Simulation summary

Q: What does DFT (LDA) give for ZrSiGe2 (P3m1)?
A: The formation energy is 0.35 eV per atom.

Q: What does MACE-MPA-0+D3(BJ) (machine-learned potential) give for wurtzite aluminum nitride (ε = +1.5% along [11-20], all other strain components zero)?
A: The E_strain is 2.648 meV/atom and the uniaxial stress (+ tensile, − compressive) is 5.358 GPa.

Task: estimate the PET-OMat-S (machine-learned potential) result for In4BP3As2 (R3m).
Answer: lowest optical phonon frequency at Γ (imaginary shown as negative) 33.63 cm^-1

Q: What does DFT-PBE give for cubic zirconia (Fm-3m) (under 6 GPa pressure)?
A: The hole eff. mass (directional harmonic avg.) is 0.707 m0.

Q: What does TPSS give for InGa3Al2P6 (P3m1)?
A: The formation energy is -0.43 eV per atom.

Task: estimate the rev-vdW-DF2 result for WMoO6 (Pm) (biaxially strained by +1.2% in the (001) plane) (remark: doubtful).
Answer: electron band mass 0.89 m0

Task: estimate the DFT-PBE result for MnCo (P4/mmm).
Answer: net spin moment 0.00 μB per atom

Task: estimate the DFT (LDA) result for HfTaGe2 (P4/mmm).
Answer: atomic volume 18.0 Å3/atom